DFT results

* orthorhombic Ti3C2N (Immm): GFN1-xTB (tight binding) (remark: without LO-TO splitting) ω_max(Γ) 561 1/cm
* Ga2AlAs3 (C222): GAM (remark: without LO-TO splitting) ω_max(Γ) 334 1/cm
* rhombohedral Cd2AlIn3S8 (R-3m): DFT-PBEsol (remark: without LO-TO splitting) ω_max(Γ) 361 1/cm
* orthorhombic Hf3Sc2In3 (Immm): DFT-PBEsol (remark: without LO-TO splitting) ω_max(Γ) 256 1/cm
* tetragonal Pt5GaAs (P4/mmm): PET-OMat-S (machine-learned potential) (remark: without LO-TO splitting) ω_max(Γ) 233 1/cm
* tetragonal Ti2Al2WRu3 (P4mm): DFT-HSE06 (remark: without LO-TO splitting) ω_max(Γ) 404 1/cm
* triclinic C5H5NSe3 (P-1), fixed C5H5NTe3 cell: PET-OMat-S+D3(BJ) (machine-learned potential) (remark: without LO-TO splitting) ω_max(Γ) 3080 1/cm
* trigonal Mo3Si5C8 (P3m1): MACE-MPA-0 (machine-learned potential) (remark: without LO-TO splitting) ω_max(Γ) 727 1/cm